First-principles data

| formula | space group | system | functional | result |
|---|---|---|---|---|
| Ca3Cu2O4Br2 | I4/mmm | at 300 K | r2SCAN+rVV10 | frequency below which heat is carried in 100 nm grains (50%) 123 cm-1; frequency below which heat is carried in 100 nm grains (90%) 329 cm-1 |
| K₂S₂ (potassium sulfide) | #189 | - | r2SCAN and r2SCAN+rVV10 | electronic permittivity 3.00; ionic permittivity 2.19; refractive index 1.73; birefringence 0.225; reflectance below the gap 0.072; electronic polarisability 11.4 Å³ per formula unit |
| Zr₂Ti₂C₃ (zirconium titanium carbide) | #12 | - | r2SCAN | highest mode slope 4.1 cm-1/GPa; highest mode Gruneisen parameter 1.18; least Gruneisen parameter of modes from 50 cm-1 0.83; bulk modulus 185 GPa |
| SrAu₂Ge₂ (strontium gold germanide) | #139 | - | r2SCAN | vibrational free energy (50 K) 17 meV/atom; vibrational free energy (100 K) 9 meV/atom; vibrational free energy (200 K) -22 meV/atom; vibrational free energy (298 K) -65 meV/atom; vibrational free energy (600 K) -242 meV/atom; vibrational free energy (1000 K) -535 meV/atom |
| SrBiO₃ (strontium bismuth oxide) | #12 | electrons as charge carriers | HSE06+SOC | Seebeck coefficient at 900 K (doping 1e+18 per cm³) -497 μV/K; Seebeck coefficient at 900 K (doping 1e+19 per cm³) -346 μV/K; Seebeck coefficient at 900 K (doping 1e+20 per cm³) -178 μV/K |
| Cu2Te2O5Br2 | P-4 | - | r2SCAN | rms displacement at 298 K (O, c) 0.095 Å; rms displacement at 298 K (O, perpendicular to c) 0.131 Å |
| SrNi2(PO4)2 | P-1 | at 300 K | r2SCAN+U | cubic forces at classical thermal displacements percent of harmonic 13; four phonon percent of heat carrying phonons scattering 11; tunnelling percent of conductivity 16 |
| NaAl(PO4)F | C2/c | - | r2SCAN | formation energy -2.94 eV/atom |
| B1 Bi1 S4 Sr1 | #12 | p-type conduction | HSE06+SOC | Seebeck coefficient at 300 K (doping 1e+18 per cm³) 484 μV/K; Seebeck coefficient at 300 K (doping 1e+19 per cm³) 289 μV/K; Seebeck coefficient at 300 K (doping 1e+20 per cm³) 121 μV/K; Seebeck coefficient at 300 K (doping 1e+21 per cm³) 39 μV/K |
| tetragonal spinel CoMn₂O₄ | - | absolute temperature 600 K | r2SCAN+U | median free path (heat carriers) 48 nm; median speed (heat carriers) 3.4 km/s; median lifetime (heat carriers) 11 ps |
| orthorhombic MgGeN₂ | #33 | - | r2SCAN | largest shear thickness coupling k2 7.8 %; largest clamped film e31f 1.09 C/m²; largest harvesting figure 13.4 GPa |
| BaGaAlO₄ (barium gallium aluminum oxide) | #5 | - | r2SCAN | strongest Raman line 450 cm-1; strongest Raman line percent of area 26; strongest Raman line efficiency 43 ×10⁻⁹ per cm per sr; total Raman efficiency 170 ×10⁻⁹ per cm per sr; mean electronic permittivity 3.03 |
| BaSrTi2N4 | P4mm | - | r2SCAN | rms displacement along one axis at 0 K (Ba) 0.036 Å; rms displacement along one axis at 0 K (Sr) 0.043 Å; rms displacement along one axis at 0 K (Ti) 0.037 Å; rms displacement along one axis at 0 K (N) 0.059 Å |
| Sr₃CaSn₄O₁₂ (strontium calcium tin oxide) | #6 | p-type conduction | HSE06+SOC | Seebeck coefficient at 300 K (doping 1e+18 per cm³) 680 μV/K; Seebeck coefficient at 300 K (doping 1e+19 per cm³) 482 μV/K; Seebeck coefficient at 300 K (doping 1e+20 per cm³) 290 μV/K; Seebeck coefficient at 300 K (doping 1e+21 per cm³) 125 μV/K |
| Mg₆ZrO₈ (magnesium zirconium oxide) | #225 | electrons as charge carriers | r2SCAN+SOC | Seebeck coefficient at 600 K (doping 1e+18 per cm³) -469 μV/K; Seebeck coefficient at 600 K (doping 1e+19 per cm³) -276 μV/K; Seebeck coefficient at 600 K (doping 1e+20 per cm³) -124 μV/K; Seebeck coefficient at 600 K (doping 1e+21 per cm³) -118 μV/K |
| Ge1 Pd1 Se3 | #12 | - | r2SCAN and r2SCAN+rVV10 | electronic permittivity 9.13; ionic permittivity 0.97; refractive index 3.02; birefringence 0.711; reflectance below the gap 0.253; electronic polarisability 21.3 Å³ per formula unit |